H-passivated 4H-SiC(0001̄), one H on each outermost C, after 3.1 HCl per nm² have been taken up, reaction HCl(g) → HCl(surface, split or whole), 0.98 nm² slab cell by RPBE//r²SCAN+rVV10 (remark: r2SCAN+rVV10 missed its lab check on metals; a rebuilt layer, which a real surface needn't reach; on the hexagonally stacked one of this polytype's two terraces) -> ΔEr averaged over coverage from 0 to this value -0.25 eV, mean reaction energy between 2.0 nm⁻² and this coverage -0.64 eV